First-principles data

| crystal | space group | theory | result |
|---|---|---|---|
| LaYGe3 | No. 63 | DFT-r2SCAN | occupation n_5d per La atom 2.1; normalized first moment of the occupied La 5d projected density of states about E_F -2.38 eV; occupation n_4f per La atom 0.2; normalized first moment of the occupied La 4f projected density of states about E_F -1.47 eV; occupation n_4d per Y atom 2.1; normalized first moment of the occupied Y 4d projected density of states about E_F -2.31 eV |
| Sr8PdPtAu2 | No. 10 | DFT-r2SCAN | occupation n_4d per Pd atom 9.8; normalized first moment of the occupied Pd 4d projected density of states about E_F -2.80 eV; occupation n_5d per Pt atom 9.6; normalized first moment of the occupied Pt 5d projected density of states about E_F -2.92 eV; occupation n_5d per Au atom 9.9; normalized first moment of the occupied Au 5d projected density of states about E_F -4.83 eV |
| Sr2Ga3Al | No. 187 | DFT-r2SCAN | occupation n_4s per Ga atom 1.1; normalized first moment of the occupied Ga 4s projected density of states about E_F -6.43 eV; occupation n_4p per Ga atom 2.7; normalized first moment of the occupied Ga 4p projected density of states about E_F -2.00 eV; occupation n_3p per Al atom 2.5; normalized first moment of the occupied Al 3p projected density of states about E_F -2.11 eV |
| Zr5SbAs2 | I4/mcm | DFT-r2SCAN | occupation n_4d per Zr atom 3.2; normalized first moment of the occupied Zr 4d projected density of states about E_F -1.91 eV; occupation n_5s per Sb atom 1.4; normalized first moment of the occupied Sb 5s projected density of states about E_F -10.29 eV; occupation n_5p per Sb atom 3.6; normalized first moment of the occupied Sb 5p projected density of states about E_F -3.62 eV |
| C16H19CrS2 | P-1 | r2SCAN+rVV10 | occupation n_3d per Cr atom 4.7; normalized first moment of the occupied Cr 3d projected density of states about the VBM -1.74 eV; occupation n_2p per C atom 3.2; occupation n_1s per H atom 0.7; normalized first moment of the occupied H 1s projected density of states about the VBM -5.82 eV; occupation n_3p per S atom 4.4 |
| VRuIrGa | No. 216 | DFT-r2SCAN | occupation n_4s per Ga atom 1.1; normalized first moment of the occupied Ga 4s projected density of states about E_F -8.18 eV; occupation n_4p per Ga atom 2.4; normalized first moment of the occupied Ga 4p projected density of states about E_F -4.71 eV |
| Sr3Ca4Bi4 | No. 71 | r2SCAN+rVV10 | occupation n_6s per Bi atom 1.8; normalized first moment of the occupied Bi 6s projected density of states about E_F -10.91 eV; occupation n_6p per Bi atom 4.9; normalized first moment of the occupied Bi 6p projected density of states about E_F -2.38 eV |
| RbCdSbS3 | No. 11 | r2SCAN+rVV10 | occupation n_4p per Rb atom 6.0; normalized first moment of the occupied Rb 4p projected density of states about the VBM -10.24 eV; occupation n_4d per Cd atom 10; normalized first moment of the occupied Cd 4d projected density of states about the VBM -7.49 eV; occupation n_5s per Sb atom 1.9; normalized first moment of the occupied Sb 5s projected density of states about the VBM -7.72 eV |
| Cs2Sn3Sb2S10 | No. 14 | r2SCAN+rVV10 | occupation n_5p per Cs atom 6.0; normalized first moment of the occupied Cs 5p projected density of states about the VBM -7.14 eV; occupation n_5s per Sn atom 1.2; normalized first moment of the occupied Sn 5s projected density of states about the VBM -7.75 eV; occupation n_5p per Sn atom 2.0; occupation n_5s per Sb atom 1.8 |
| RbCr(C2O4)2·2H2O | C2/m | r2SCAN+U | occupation n_2p per C atom 1.9; normalized first moment of the occupied C 2p projected density of states about the VBM -6.50 eV; occupation n_2p per O atom 4.8; normalized first moment of the occupied O 2p projected density of states about the VBM -3.87 eV |
| MoPd2Au2 | No. 164 | DFT-r2SCAN | occupation n_4d per Mo atom 5.1; normalized first moment of the occupied Mo 4d projected density of states about E_F -2.71 eV; occupation n_4d per Pd atom 9.2; normalized first moment of the occupied Pd 4d projected density of states about E_F -3.05 eV; occupation n_5d per Au atom 9.7; normalized first moment of the occupied Au 5d projected density of states about E_F -4.30 eV |
| Sc4TiPd5 | P4/mmm | DFT-r2SCAN | occupation n_3d per Sc atom 1.7; normalized first moment of the occupied Sc 3d projected density of states about E_F -2.43 eV; occupation n_3d per Ti atom 2.8; normalized first moment of the occupied Ti 3d projected density of states about E_F -2.01 eV; occupation n_4d per Pd atom 9.3; normalized first moment of the occupied Pd 4d projected density of states about E_F -3.75 eV |